Calculations on monoclinic V2OF4 (C2/c) with r²SCAN yield a mean distance from F to its 2 nearest neighbours of 2.006 Å.